Relaxed structures from a DFT study of Cr on Ti's site in SrTiO3 (I4/mcm)

They can include metastable forms and reference structures, such as a clean host or a free molecule. Learned potentials proposed many of the starting structures, and made any amorphous part.

A periodic cell (CrO78Sr26Ti25, charge -1, net moment 3 μB), relaxed in HSE06:
130
Lattice="11.0356 -5.5178 0 8.2767 8.2767 3.913 -2.7588 2.759 11.7386" pbc="T T T"
O 8.3 -2.658 1.92
O 5.526 -0.074 1.916
O 11.051 -0.082 1.91
O 2.775 2.847 1.914
Sr 11.01 -2.782 1.967
Sr 2.711 0.001 1.967
Sr 8.239 -0.009 1.974
Sr 5.475 2.762 1.982
O 9.617 -4.186 3.847
O 4.104 1.32 3.822
O 9.625 1.323 3.815
O 15.13 1.321 3.823
O 1.35 1.445 3.837
O 6.868 1.44 3.804
O 12.38 1.445 3.803
O 9.623 6.834 3.847
O 6.831 6.932 3.834
O 4.228 -1.432 3.945
O 9.741 -1.427 3.937
O 6.98 -1.315 3.933
O 12.495 -1.318 3.933
Ti 13.733 2.764 3.948
O 4.209 4.078 3.931
O 9.734 4.086 3.942
O 15.238 4.101 3.942
O 6.973 4.183 3.932
O 12.491 4.191 3.927
Ti 10.962 5.532 3.931
Ti 5.506 5.572 3.947
Ti 8.217 -2.758 3.953
Ti 5.46 0.001 3.952
Ti 10.978 0.001 3.95
Ti 2.73 2.789 3.952
Ti 8.217 2.759 3.95
O 8.284 -2.823 5.83
O 5.552 0.099 5.826
O 11.062 0.094 5.824
O 2.781 2.69 5.832
O 8.291 2.672 5.824
O 13.808 2.681 5.824
O 5.53 5.589 5.835
O 11.075 5.602 5.832
Sr 10.999 -2.77 5.874
Sr 2.703 0.011 5.877
Sr 8.232 -0.001 5.894
Sr 13.77 0.005 5.885
Sr 5.476 2.782 5.884
Sr 10.993 2.771 5.886
Sr 16.549 2.762 5.87
Sr 8.238 5.55 5.871
Sr 13.759 5.513 5.881
O 8.278 8.214 5.879
O 6.862 -1.429 7.741
O 9.623 -1.306 7.729
O 1.344 4.083 7.73
O 6.867 4.082 7.732
O 12.387 4.078 7.738
O 4.103 4.21 7.74
O 9.627 4.206 7.716
O 15.143 4.208 7.722
O 12.509 1.326 7.849
O 9.749 1.446 7.842
O 15.266 1.446 7.841
O 4.228 1.452 7.841
Ti 8.234 8.289 7.786
Ti 8.218 -2.759 7.877
Ti 5.455 0.004 7.862
Ti 10.978 0 7.861
O 1.471 1.333 7.857
O 6.99 1.329 7.859
Ti 2.706 2.766 7.863
Ti 8.218 2.762 7.865
Ti 13.74 2.757 7.862
Ti 5.468 5.529 7.864
Ti 10.979 5.517 7.852
O 6.979 6.84 7.863
O 9.746 6.953 7.853
O 8.29 -2.679 9.739
O 5.517 -0.065 9.735
O 11.053 -0.074 9.735
O 13.826 2.846 9.736
O 2.779 2.855 9.74
O 8.31 2.859 9.736
O 5.534 5.442 9.744
O 11.051 5.434 9.74
Sr 2.718 -0.001 9.809
Sr 8.239 -0.009 9.815
Sr -0.035 2.751 9.802
Sr 5.476 2.755 9.81
Sr 10.994 2.756 9.808
Sr 2.721 5.513 9.813
Sr 8.239 5.536 9.795
Sr 13.753 5.518 9.807
Sr 5.494 8.281 9.793
O 8.306 8.358 9.763
O 9.623 1.338 11.639
O 1.346 1.448 11.64
O 6.861 1.459 11.631
O 12.385 1.452 11.637
O 4.11 6.849 11.646
O 6.865 6.969 11.647
O 12.384 6.973 11.627
Cr 8.268 -2.755 11.73
O 4.095 1.347 11.651
O 9.629 6.842 11.66
Ti 8.221 8.282 11.734
O 9.729 -1.411 11.766
O 6.936 -1.295 11.76
Ti 5.511 -0.046 11.781
Ti 10.984 -0.032 11.776
Ti 2.728 2.727 11.778
Ti 8.231 2.75 11.778
Ti 13.739 2.752 11.774
O 4.219 4.1 11.768
O 9.746 4.094 11.77
O 15.263 4.089 11.758
O 1.452 4.207 11.756
O 6.985 4.209 11.757
O 12.508 4.206 11.754
Ti 5.467 5.515 11.778
Ti 10.982 5.516 11.774
O 6.985 9.728 11.757
O 13.807 2.679 13.648
Sr 11.006 2.756 13.721
Sr 8.235 5.531 13.712
Sr 13.773 5.519 13.731
O 5.546 5.612 13.653
O 11.077 5.609 13.651
O 8.288 8.21 13.66
Sr 5.482 8.29 13.718

A periodic cell (CrO78Sr26Ti25, net moment 2 μB), relaxed in HSE06:
130
Lattice="11.0356 -5.5178 0 8.2767 8.2767 3.913 -2.7588 2.759 11.7386" pbc="T T T"
Sr 11.049 -2.772 1.927
Sr 2.758 -0.004 1.925
Sr 8.29 0.002 1.931
Sr 5.539 2.76 1.944
O 8.252 -2.701 2.007
O 5.453 -0.09 2.01
O 10.967 -0.093 2.012
O 2.711 2.802 2.001
O 9.562 -4.193 3.912
Ti 8.305 -2.758 3.861
Ti 5.544 -0.001 3.873
Ti 11.059 -0.001 3.873
O 4.048 1.329 3.921
O 9.571 1.327 3.921
O 15.107 1.334 3.922
O 1.284 1.391 3.881
O 6.808 1.395 3.895
O 12.336 1.383 3.901
Ti 2.791 2.764 3.88
Ti 8.302 2.768 3.878
Ti 13.803 2.788 3.879
Ti 5.55 5.545 3.882
Ti 11.027 5.557 3.871
O 9.605 6.845 3.903
O 6.848 6.926 3.923
O 4.121 -1.436 4.027
O 6.883 -1.361 4
O 9.637 -1.439 4.03
O 12.397 -1.364 4
O 4.123 4.085 4.005
O 9.643 4.081 4.023
O 12.407 4.144 3.999
O 15.16 4.088 4.03
O 6.885 4.159 4.002
Sr 11.055 -2.765 5.844
Sr 2.77 -0.005 5.846
Sr 8.29 0.002 5.846
Sr 13.809 0.002 5.842
Sr 5.533 2.759 5.846
Sr 11.047 2.764 5.842
Sr 16.573 2.754 5.836
Sr 8.29 5.531 5.833
Sr 13.797 5.517 5.837
O 8.216 -2.849 5.937
O 10.996 0.049 5.934
O 5.493 0.052 5.924
O 2.689 2.672 5.914
O 8.212 2.664 5.923
O 13.729 2.664 5.929
O 5.484 5.57 5.919
O 11.015 5.568 5.921
O 8.205 8.183 5.885
Ti 8.302 -2.763 7.772
O 6.805 -1.439 7.85
O 9.551 -1.368 7.846
Ti 5.548 0.001 7.792
Ti 11.068 -0.001 7.797
Ti 2.785 2.758 7.79
Ti 8.309 2.755 7.789
Ti 13.828 2.758 7.789
O 1.281 4.082 7.836
O 6.801 4.083 7.832
O 12.323 4.083 7.836
O 4.04 4.16 7.805
O 9.563 4.157 7.806
O 15.082 4.16 7.813
Ti 5.55 5.512 7.791
Ti 11.067 5.515 7.787
Ti 8.305 8.274 7.77
O 1.362 1.322 7.929
O 6.881 1.32 7.941
O 4.121 1.405 7.903
O 9.639 1.402 7.919
O 15.158 1.404 7.915
O 6.881 6.84 7.922
O 9.636 6.919 7.897
O 12.396 1.317 7.957
O 5.438 -0.08 9.83
Sr 2.762 0.003 9.766
Sr 8.288 -0.014 9.776
Sr -0.006 2.756 9.779
O 2.729 2.817 9.832
Sr 5.533 2.751 9.764
O 8.248 2.823 9.837
Sr 11.049 2.759 9.762
O 13.768 2.824 9.843
O 5.453 5.432 9.832
O 10.967 5.426 9.833
Sr 2.78 5.511 9.764
Sr 8.292 5.516 9.758
Sr 13.8 5.52 9.758
Sr 5.539 8.264 9.753
O 8.243 8.333 9.823
O 8.235 -2.732 9.91
O 10.951 -0.105 9.852
Cr 8.292 -2.737 11.707
Ti 5.559 -0.009 11.694
Ti 11.078 0.013 11.714
O 4.059 1.338 11.747
O 9.56 1.319 11.748
O 1.314 1.383 11.719
O 6.806 1.404 11.718
O 12.319 1.388 11.728
Ti 2.793 2.754 11.703
Ti 8.309 2.757 11.703
Ti 13.838 2.771 11.707
Ti 5.55 5.519 11.704
Ti 11.065 5.518 11.702
O 4.044 6.85 11.746
O 9.563 6.841 11.735
O 6.803 6.92 11.718
O 12.321 6.915 11.718
Ti 8.307 8.277 11.7
O 6.891 -1.347 11.796
O 4.116 4.092 11.849
O 1.35 4.152 11.828
O 6.881 4.165 11.827
O 12.399 4.157 11.826
O 6.88 9.679 11.831
O 9.589 -1.49 11.864
O 9.642 4.078 11.857
O 15.162 4.089 11.868
Sr 11.052 2.771 13.69
Sr 8.289 5.523 13.68
Sr 13.811 5.521 13.692
O 5.487 5.577 13.747
O 11.009 5.574 13.748
O 8.226 8.176 13.739
Sr 5.536 8.296 13.692
O 13.744 2.684 13.753

A periodic cell (CrO78Sr26Ti25, charge +1, net moment 1 μB), relaxed in HSE06:
130
Lattice="11.0356 -5.5178 0 8.2767 8.2767 3.913 -2.7588 2.759 11.7386" pbc="T T T"
Sr 11.038 -2.76 1.924
Sr 2.74 0.009 1.931
Sr 8.278 0.021 1.933
Sr 5.522 2.772 1.931
O 8.221 -2.845 1.975
O 5.545 -0.05 1.985
O 11.056 -0.036 1.995
O 2.657 2.693 1.981
Ti 8.293 -2.751 3.845
O 9.592 -4.202 3.931
O 4.13 -1.456 3.903
O 9.642 -1.444 3.898
Ti 5.529 0.013 3.854
Ti 11.061 0.007 3.863
O 4.079 1.301 3.9
O 9.595 1.33 3.908
O 15.08 1.292 3.91
Ti 13.86 2.707 3.863
Ti 2.779 2.767 3.855
Ti 8.299 2.762 3.862
O 15.216 4.027 3.911
O 4.121 4.052 3.895
O 9.629 4.109 3.914
Ti 5.574 5.519 3.856
Ti 11.116 5.455 3.883
O 6.808 6.871 3.937
O 6.894 -1.404 3.953
O 12.41 -1.384 3.976
O 1.318 1.369 4.012
O 6.837 1.359 3.979
O 12.338 1.39 3.983
O 6.878 4.116 3.974
O 12.414 4.175 3.966
O 9.407 6.95 3.964
Sr 11.047 -2.754 5.827
Sr 2.755 0.009 5.831
Sr 8.277 0.012 5.824
Sr 13.797 -0.011 5.841
Sr 16.583 2.741 5.839
Sr 5.518 2.761 5.833
Sr 8.264 5.532 5.837
O 8.29 -2.787 5.903
O 5.444 -0.054 5.908
O 10.955 -0.039 5.9
O 2.794 2.716 5.912
O 8.291 2.725 5.905
Sr 11.034 2.743 5.854
O 13.805 2.738 5.897
O 5.433 5.475 5.899
O 10.917 5.502 5.896
Sr 13.791 5.518 5.871
O 8.32 8.276 5.926
Ti 8.293 -2.73 7.735
O 6.846 -1.466 7.832
Ti 5.526 0.017 7.773
Ti 11.038 0.024 7.773
O 1.373 1.301 7.825
O 6.894 1.299 7.821
O 12.412 1.309 7.812
Ti 2.761 2.78 7.775
Ti 8.278 2.783 7.774
Ti 13.802 2.781 7.77
O 1.328 4.063 7.817
O 6.835 4.066 7.822
O 12.348 4.074 7.809
Ti 5.522 5.537 7.769
Ti 11.029 5.543 7.777
O 6.889 6.826 7.81
Ti 8.291 8.301 7.754
O 9.6 -1.397 7.883
O 4.145 1.35 7.916
O 9.658 1.366 7.884
O 15.169 1.365 7.882
O 4.08 4.117 7.903
O 9.59 4.122 7.899
O 15.109 4.126 7.893
O 9.652 6.884 7.907
Sr 2.749 -0.003 9.715
Sr 8.273 0.02 9.733
Sr 0.002 2.763 9.725
Sr 5.506 2.786 9.734
Sr 11.031 2.782 9.735
Sr 2.756 5.542 9.731
Sr 8.27 5.533 9.746
Sr 13.786 5.531 9.738
Sr 5.518 8.278 9.734
O 5.578 -0.094 9.841
O 11.064 -0.038 9.811
O 2.671 2.706 9.828
O 8.189 2.704 9.82
O 13.716 2.724 9.819
O 5.54 5.483 9.819
O 11.048 5.484 9.824
O 8.187 8.225 9.838
O 8.229 -2.778 9.863
Cr 8.33 -2.713 11.632
O 9.625 -1.496 11.673
Ti 5.443 0.063 11.694
Ti 11.044 0.066 11.679
O 4.075 1.268 11.722
O 9.594 1.282 11.733
Ti 2.712 2.822 11.688
Ti 8.265 2.783 11.684
Ti 13.807 2.799 11.689
O 4.126 4.05 11.733
O 9.645 4.051 11.732
Ti 5.509 5.548 11.687
Ti 11.042 5.541 11.692
O 4.075 6.816 11.731
Ti 8.273 8.295 11.681
O 7.02 -1.577 11.838
O 6.854 1.295 11.819
O 1.254 1.401 11.822
O 12.341 1.358 11.796
O 1.372 4.126 11.805
O 6.88 4.09 11.803
O 12.412 4.12 11.804
O 15.174 4.065 11.752
O 9.591 6.826 11.773
O 6.836 6.864 11.82
O 12.352 6.874 11.81
O 6.881 9.644 11.803
Sr 8.276 5.5 13.648
O 13.792 2.702 13.718
Sr 11.041 2.759 13.658
O 5.435 5.475 13.734
O 10.954 5.474 13.741
Sr 13.815 5.515 13.656
Sr 5.527 8.285 13.664
O 8.236 8.293 13.764

A periodic cell (CrO78Sr26Ti25, charge +2), relaxed in HSE06:
130
Lattice="11.0356 -5.5178 0 8.2767 8.2767 3.913 -2.7588 2.759 11.7386" pbc="T T T"
Sr 11.034 -2.723 1.948
Sr 8.281 0.035 1.928
Sr 5.544 2.774 1.939
O 8.289 -2.786 1.954
O 5.476 -0.073 1.974
O 10.977 -0.059 1.987
Sr 2.783 -0.008 1.967
O 2.707 2.731 1.952
Ti 8.307 -2.757 3.814
Ti 5.548 0.003 3.845
Ti 2.797 2.764 3.848
Ti 5.581 5.526 3.84
O 9.591 -4.175 3.931
O 6.876 -1.4 3.921
O 12.392 -1.379 3.941
Ti 11.066 0.008 3.855
O 4.081 1.325 3.906
O 15.083 1.311 3.921
O 1.317 1.373 3.921
O 6.842 1.363 3.901
O 9.598 1.353 3.928
O 12.338 1.394 3.899
Ti 13.863 2.711 3.866
Ti 8.311 2.766 3.86
O 4.104 4.07 3.946
O 6.868 4.121 3.937
O 12.414 4.182 3.943
Ti 11.126 5.447 3.872
O 6.808 6.882 3.862
O 4.109 -1.428 3.955
O 9.625 -1.424 3.963
O 15.211 4.045 3.986
O 9.622 4.133 3.972
O 9.364 6.979 3.967
Sr 11.072 -2.759 5.805
Sr 2.758 0.004 5.819
Sr 8.288 0.024 5.808
Sr 13.808 -0.018 5.832
Sr 16.596 2.734 5.827
Sr 5.527 2.76 5.817
Sr 8.266 5.536 5.831
O 8.206 -2.826 5.878
O 5.503 -0.013 5.898
O 11.01 0.006 5.907
O 2.724 2.694 5.894
O 8.22 2.706 5.894
Sr 11.039 2.737 5.85
O 13.714 2.695 5.892
O 5.488 5.519 5.887
Sr 13.792 5.514 5.866
O 10.963 5.563 5.88
O 8.239 8.221 5.916
Ti 8.29 -2.744 7.663
Ti 8.3 8.292 7.736
O 9.58 -1.408 7.831
Ti 5.538 0.007 7.76
Ti 11.054 0.012 7.775
Ti 2.785 2.766 7.757
Ti 8.289 2.783 7.756
Ti 13.819 2.774 7.759
O 1.327 4.089 7.829
O 4.082 4.119 7.822
O 6.837 4.095 7.834
O 9.592 4.128 7.817
O 12.346 4.103 7.816
O 15.11 4.129 7.786
Ti 5.539 5.527 7.754
Ti 11.037 5.537 7.766
O 6.849 -1.448 7.857
O 1.355 1.326 7.881
O 6.868 1.327 7.879
O 12.377 1.331 7.925
O 4.124 1.356 7.885
O 9.63 1.37 7.858
O 15.14 1.368 7.853
O 6.863 6.851 7.877
O 9.633 6.889 7.889
Sr 2.754 -0.003 9.698
Sr 8.262 0.101 9.687
Sr 0.079 2.744 9.671
Sr 5.508 2.793 9.72
Sr 11.035 2.803 9.716
Sr 2.78 5.54 9.714
Sr 8.273 5.533 9.733
Sr 13.769 5.533 9.71
Sr 5.532 8.256 9.708
O 5.508 -0.124 9.834
O 10.939 -0.117 9.832
O 2.722 2.759 9.818
O 8.249 2.751 9.811
O 13.806 2.809 9.818
O 5.463 5.46 9.811
O 10.981 5.459 9.814
O 8.231 8.285 9.832
O 8.278 -2.723 9.931
Cr 8.369 -2.664 11.584
Ti 5.42 0.087 11.681
Ti 11.089 0.118 11.681
O 4.068 1.292 11.725
O 6.856 1.294 11.731
O 1.239 1.419 11.744
O 12.35 1.387 11.684
Ti 2.705 2.838 11.685
Ti 8.269 2.787 11.68
Ti 13.838 2.822 11.686
Ti 5.513 5.543 11.673
Ti 11.045 5.537 11.679
O 4.079 6.849 11.748
O 6.836 6.868 11.739
O 12.346 6.885 11.73
Ti 8.28 8.289 11.67
O 7.031 -1.602 11.827
O 9.566 -1.536 11.797
O 9.587 1.282 11.751
O 1.344 4.135 11.781
O 4.102 4.078 11.795
O 6.864 4.092 11.77
O 9.635 4.064 11.796
O 12.405 4.137 11.778
O 9.585 6.847 11.778
O 6.853 9.657 11.8
O 15.173 4.107 11.868
Sr 8.282 5.5 13.637
Sr 13.76 5.522 13.643
Sr 5.533 8.234 13.649
O 13.715 2.676 13.707
Sr 11.042 2.778 13.667
O 5.498 5.52 13.725
O 11.017 5.525 13.735
O 8.174 8.27 13.757

A periodic cell (CrO78Sr26Ti25, charge +1, net moment 1 μB), relaxed in HSE06:
130
Lattice="11.0356 -5.5178 0 8.2767 8.2767 3.913 -2.7588 2.759 11.7386" pbc="T T T"
Sr 11.048 -2.768 1.909
Sr 2.749 0.007 1.919
Sr 8.286 0.016 1.926
Sr 5.531 2.767 1.923
O 8.282 -2.773 1.967
O 5.472 -0.096 1.975
O 10.979 -0.083 1.983
O 2.716 2.76 1.969
Ti 8.313 -2.764 3.838
Ti 5.545 -0.004 3.841
Ti 11.072 -0.006 3.85
Ti 2.797 2.756 3.846
Ti 5.579 5.516 3.842
O 6.801 6.883 3.837
O 9.58 -4.188 3.928
O 6.883 -1.387 3.94
O 4.068 1.315 3.896
O 9.585 1.342 3.907
O 15.076 1.302 3.905
O 1.307 1.385 3.918
O 6.827 1.373 3.884
O 12.329 1.403 3.881
Ti 13.862 2.708 3.857
Ti 8.31 2.757 3.854
Ti 11.113 5.456 3.872
O 4.12 -1.441 3.977
O 9.634 -1.432 3.98
O 12.403 -1.368 3.959
O 15.209 4.038 3.993
O 4.116 4.063 3.971
O 6.875 4.13 3.954
O 9.627 4.118 3.989
O 12.412 4.187 3.953
O 9.394 6.96 3.952
Sr 11.061 -2.765 5.815
Sr 2.766 -0.003 5.818
Sr 8.292 0.002 5.813
Sr 13.813 -0.022 5.83
Sr 11.046 2.733 5.841
Sr 16.597 2.737 5.828
Sr 5.53 2.753 5.819
Sr 8.276 5.525 5.831
O 8.211 -2.838 5.896
O 5.497 0.015 5.899
O 11.014 0.033 5.892
O 2.721 2.676 5.903
O 8.216 2.683 5.895
O 13.727 2.688 5.887
O 5.49 5.541 5.888
Sr 13.8 5.507 5.861
O 10.969 5.575 5.884
O 8.25 8.226 5.916
Ti 8.304 -2.746 7.723
Ti 8.307 8.283 7.744
O 6.831 -1.448 7.829
O 9.585 -1.382 7.782
Ti 5.547 0.002 7.762
Ti 11.064 0.003 7.763
Ti 2.783 2.758 7.764
Ti 8.301 2.761 7.761
Ti 13.823 2.759 7.758
O 1.313 4.083 7.815
O 4.068 4.132 7.811
O 6.821 4.085 7.82
O 9.578 4.138 7.804
O 12.334 4.094 7.802
O 15.098 4.139 7.793
Ti 5.547 5.517 7.76
Ti 11.051 5.528 7.768
O 1.36 1.319 7.899
O 6.876 1.317 7.897
O 12.394 1.329 7.894
O 4.127 1.367 7.9
O 9.638 1.382 7.868
O 15.151 1.381 7.866
O 6.875 6.842 7.885
O 9.64 6.9 7.895
Sr 2.76 -0.007 9.708
Sr 8.278 0.018 9.724
Sr 0.006 2.759 9.718
Sr 5.517 2.779 9.726
Sr 11.042 2.776 9.721
Sr 2.767 5.534 9.72
Sr 8.283 5.526 9.735
Sr 13.796 5.52 9.726
Sr 5.532 8.266 9.726
O 5.502 -0.137 9.831
O 10.984 -0.084 9.8
O 2.727 2.774 9.819
O 8.245 2.772 9.812
O 13.773 2.797 9.809
O 5.465 5.442 9.81
O 10.975 5.441 9.814
O 8.24 8.295 9.831
O 8.29 -2.697 9.855
Cr 8.33 -2.702 11.628
Ti 5.441 0.064 11.682
Ti 11.047 0.065 11.663
O 4.068 1.276 11.719
O 6.847 1.306 11.721
O 9.586 1.295 11.73
O 1.242 1.417 11.727
O 12.331 1.373 11.692
Ti 2.715 2.824 11.68
Ti 8.277 2.78 11.677
Ti 13.824 2.789 11.683
Ti 5.52 5.537 11.676
Ti 11.058 5.526 11.681
O 4.062 6.83 11.728
O 6.823 6.879 11.726
O 12.337 6.892 11.714
Ti 8.292 8.285 11.676
O 7.01 -1.563 11.823
O 9.62 -1.484 11.761
O 1.369 4.141 11.789
O 4.119 4.06 11.809
O 6.871 4.104 11.785
O 9.635 4.064 11.808
O 12.4 4.137 11.787
O 15.162 4.079 11.832
O 9.577 6.842 11.768
O 6.866 9.661 11.793
Sr 8.283 5.499 13.639
O 13.717 2.656 13.706
Sr 11.047 2.754 13.651
O 5.493 5.539 13.723
O 11.015 5.543 13.73
Sr 13.815 5.511 13.651
Sr 5.528 8.278 13.657
O 8.17 8.246 13.753

A periodic cell (CrO78Sr26Ti25, net moment 2 μB), relaxed in HSE06:
130
Lattice="11.0356 -5.5178 0 8.2767 8.2767 3.913 -2.7588 2.759 11.7386" pbc="T T T"
Sr 11.022 -2.761 1.908
Sr 2.717 0.018 1.909
Sr 8.263 0.023 1.925
Sr 5.488 2.782 1.92
O 8.191 -2.819 1.987
O 5.584 -0.061 1.994
O 11.094 -0.055 1.999
O 2.674 2.728 1.998
Ti 8.259 -2.731 3.85
O 9.605 -4.232 3.879
O 4.152 -1.471 3.898
O 9.668 -1.474 3.896
Ti 5.5 0.031 3.86
Ti 11.02 0.032 3.864
O 4.089 1.285 3.887
O 9.603 1.293 3.885
O 15.112 1.288 3.889
Ti 2.746 2.797 3.866
Ti 8.255 2.793 3.866
Ti 13.776 2.79 3.863
O 4.154 4.048 3.907
O 15.198 4.04 3.898
O 9.661 4.062 3.901
Ti 5.509 5.56 3.865
Ti 11.009 5.562 3.87
O 9.591 6.851 3.922
O 6.919 -1.407 3.996
O 12.436 -1.398 4.012
O 1.322 1.357 3.985
O 6.841 1.358 4.002
O 12.353 1.365 4.003
O 6.912 4.121 4.007
O 12.429 4.131 3.997
O 6.836 6.889 3.971
Sr 11.025 -2.744 5.832
Sr 2.742 0.015 5.833
Sr 8.258 0.016 5.836
Sr 13.776 0.018 5.838
Sr 5.501 2.776 5.838
Sr 11.017 2.774 5.838
Sr 16.543 2.767 5.827
Sr 8.257 5.542 5.83
Sr 13.767 5.53 5.839
O 8.334 -2.814 5.916
O 5.431 -0.058 5.915
O 10.933 -0.044 5.908
O 2.817 2.691 5.912
O 8.333 2.702 5.91
O 13.849 2.714 5.908
O 5.426 5.483 5.907
O 10.937 5.475 5.911
O 8.338 8.222 5.88
Ti 8.258 -2.748 7.756
O 6.856 -1.48 7.83
Ti 5.503 0.029 7.781
Ti 11.008 0.027 7.779
O 1.39 1.29 7.812
O 6.911 1.286 7.813
O 12.429 1.294 7.804
Ti 2.738 2.792 7.781
Ti 8.261 2.789 7.78
Ti 13.777 2.787 7.776
O 1.332 4.049 7.796
O 6.842 4.048 7.799
O 12.362 4.053 7.804
Ti 5.502 5.549 7.778
Ti 11.018 5.549 7.78
O 6.913 6.808 7.806
Ti 8.263 8.308 7.758
O 9.604 -1.403 7.916
O 4.161 1.35 7.932
O 9.672 1.359 7.919
O 15.19 1.359 7.916
O 4.084 4.115 7.908
O 9.599 4.118 7.914
O 15.121 4.119 7.912
O 9.669 6.88 7.911
Sr 2.73 0.014 9.748
Sr 5.5 2.779 9.748
Sr 8.263 5.534 9.75
Sr 5.493 8.283 9.748
O 5.598 -0.081 9.835
Sr 8.258 -0.013 9.763
O 11.105 -0.046 9.815
O 2.661 2.713 9.824
O 8.174 2.719 9.823
O 13.706 2.726 9.822
Sr -0.05 2.776 9.76
Sr 11.015 2.762 9.756
Sr 2.729 5.537 9.751
O 5.578 5.465 9.821
O 11.084 5.474 9.824
Sr 13.774 5.524 9.752
O 8.177 8.242 9.819
O 8.215 -2.807 9.898
O 9.678 -1.432 11.711
Ti 5.487 0.04 11.691
Ti 10.974 -0.001 11.685
O 4.102 1.277 11.704
O 9.617 1.313 11.71
Ti 2.728 2.804 11.691
Ti 8.258 2.792 11.69
Ti 13.754 2.767 11.693
O 4.155 4.044 11.722
O 9.661 4.06 11.723
O 15.193 4.054 11.744
Ti 11.023 5.548 11.694
Ti 5.502 5.551 11.692
O 4.09 6.809 11.711
O 9.6 6.82 11.726
Ti 8.261 8.306 11.684
O 6.974 -1.448 11.847
O 6.851 1.346 11.829
O 1.326 1.362 11.831
O 12.37 1.366 11.815
O 1.407 4.121 11.832
O 6.909 4.116 11.836
O 12.428 4.124 11.828
O 6.843 6.876 11.824
O 12.359 6.876 11.83
O 6.907 9.64 11.841
O 13.841 2.698 13.735
Sr 11.02 2.765 13.655
O 5.418 5.478 13.737
Sr 8.257 5.537 13.665
O 10.935 5.475 13.737
Sr 13.789 5.519 13.668
O 8.311 8.244 13.746
Sr 5.495 8.301 13.67
Cr 16.512 5.529 15.606

A periodic cell (CrO78Sr26Ti25, charge -1, net moment 3 μB), relaxed in HSE06:
130
Lattice="11.0356 -5.5178 0 8.2767 8.2767 3.913 -2.7588 2.759 11.7386" pbc="T T T"
Sr 11.048 -2.777 1.939
Sr 2.758 -0.006 1.927
Sr 8.295 -0.018 1.946
Sr 5.525 2.757 1.937
O 8.246 -2.694 1.999
O 5.452 -0.1 2.008
O 10.983 -0.103 2.007
O 2.726 2.838 2.011
O 9.55 -4.213 3.901
Ti 8.31 -2.768 3.923
Ti 5.548 -0.003 3.883
Ti 11.063 -0.002 3.879
O 4.026 1.31 3.904
O 9.55 1.307 3.9
O 15.082 1.308 3.901
O 1.272 1.42 3.895
O 6.788 1.416 3.884
O 12.316 1.41 3.887
Ti 2.792 2.762 3.884
Ti 8.3 2.764 3.88
Ti 13.803 2.785 3.879
Ti 5.547 5.544 3.882
Ti 11.02 5.558 3.877
O 9.598 6.811 3.898
O 6.805 6.92 3.887
Cr 8.263 8.267 3.928
O 4.144 -1.457 4.037
O 9.663 -1.453 4.016
O 6.9 -1.333 4
O 12.418 -1.339 4.014
O 4.144 4.064 4.027
O 9.667 4.056 4.033
O 15.182 4.068 4.023
O 6.905 4.172 4.021
O 12.433 4.163 4.009
Sr 13.81 -0.001 5.845
Sr 5.537 2.757 5.85
Sr 11.055 2.758 5.848
Sr 8.292 5.521 5.843
Sr 13.813 5.513 5.849
O 8.223 -2.849 5.897
Sr 11.037 -2.767 5.865
Sr 2.778 -0.005 5.851
Sr 8.292 -0.023 5.863
O 5.483 0.082 5.919
O 11 0.076 5.915
O 8.219 2.65 5.923
O 2.702 2.662 5.923
O 13.75 2.654 5.919
Sr 16.566 2.762 5.856
O 5.481 5.591 5.924
O 11.017 5.582 5.924
O 8.239 8.188 5.92
O 6.789 -1.438 7.805
O 9.556 -1.331 7.792
Ti 5.552 -0.003 7.805
Ti 11.063 -0.015 7.794
Ti 13.825 2.747 7.795
Ti 2.79 2.756 7.795
Ti 8.313 2.751 7.793
O 1.269 4.069 7.816
O 6.785 4.069 7.815
O 12.307 4.064 7.817
O 4.025 4.184 7.804
O 9.545 4.18 7.796
O 15.064 4.176 7.798
Ti 5.553 5.514 7.797
Ti 11.075 5.51 7.796
Ti 8.313 8.272 7.781
Ti 8.297 -2.776 7.872
O 1.385 1.308 7.942
O 6.902 1.31 7.948
O 12.425 1.306 7.924
O 4.141 1.431 7.922
O 9.661 1.427 7.929
O 15.184 1.426 7.93
O 6.906 6.822 7.935
O 9.666 6.939 7.919
O 8.255 -2.697 9.779
O 5.454 -0.093 9.827
O 10.999 -0.081 9.824
Sr 2.772 -0.001 9.776
Sr 8.293 -0.037 9.787
Sr 5.538 2.742 9.772
Sr 11.055 2.731 9.774
Sr -0.019 2.751 9.787
O 2.726 2.836 9.835
O 8.242 2.845 9.835
O 13.753 2.826 9.827
O 5.466 5.414 9.835
O 10.976 5.41 9.833
Sr 2.761 5.508 9.773
Sr 8.299 5.515 9.764
Sr 13.828 5.502 9.781
Sr 5.531 8.283 9.783
O 8.251 8.341 9.829
Ti 11.024 -0.059 11.71
Ti 5.569 -0.019 11.726
O 4.043 1.324 11.731
O 9.562 1.333 11.725
O 1.296 1.409 11.712
O 6.8 1.424 11.713
O 12.325 1.431 11.723
Ti 2.798 2.75 11.709
Ti 13.801 2.725 11.706
Ti 8.314 2.755 11.707
Ti 5.552 5.512 11.707
Ti 11.07 5.513 11.705
O 4.04 6.833 11.724
O 9.555 6.83 11.725
O 6.794 6.936 11.716
O 12.307 6.941 11.709
Ti 8.313 8.272 11.705
O 9.697 -1.416 11.829
O 6.904 -1.325 11.813
O 15.179 4.071 11.827
O 1.398 4.188 11.837
O 6.903 4.187 11.845
O 12.424 4.189 11.838
O 6.911 9.695 11.812
O 4.148 4.071 11.861
O 9.659 4.077 11.86
O 13.753 2.662 13.745
Sr 11.055 2.751 13.676
Sr 8.292 5.522 13.684
Sr 13.82 5.512 13.69
O 5.483 5.599 13.749
O 11.008 5.591 13.743
O 8.229 8.167 13.739
Sr 5.521 8.295 13.69
